Simulation summary

At the DFT-PBE level, trigonal Ti-Ta-Ru-Cu compound Ti3Ta3Ru4Cu2 (P-3m1, #164) (+1.2% biaxial strain in the (0001) plane) shows a strain energy per atom of 4.437 meV atom⁻¹ and an avg. in-plane stress (+ = tension) of 3.793 GPa. At the DFT-PBE level, AgAu3S2 (C2/m) shows a volume per atom of 23.2 Å3/atom. At the MACE-MPA-0 (machine-learned potential) level, trigonal GeSiO4 (P321, #150) (P321 order with 25% unlike pairs) shows a ΔE relative to the P63 configuration of -7.514 meV atom⁻¹. According to GW (G0W0 from PBE), monoclinic Mg5Se2Te3 (C2/m, #12) has a calculated lowest direct bandgap of 1.692 eV. As measured, unstrained BaTiO3 (trigonal, R3m) has a static permittivity of 500 (173 to 203 K, approximate, below 1e8 Hz). At the DFT-PBE level, rhombohedral BaTiO3 (R3m, #160) (+2% biaxial strain in the (0001) plane, other dimensions held) shows a static relative permittivity of 27.5. According to DFT (r2SCAN), tetragonal lead barium zirconium oxide PbBaZr2O6 (P4/mmm, #123) (-2% uniaxial strain along [100]) has a volume per atom of 14.5 Å3/atom. At the PET-MAD-S 1.6 (machine-learned potential) level, ScGaO3 (Pnma) (-1.5% uniaxial strain along [001]) shows a strain energy per atom of 1.787 meV atom⁻¹ and an applied uniaxial stress (σ > 0 for tension) of -3.725 GPa. At the DFT (r2SCAN) level, orthorhombic Ga4P3As (Amm2, #38) (at 1.5 GPa) shows a volume per atom of 20.5 Å3/atom.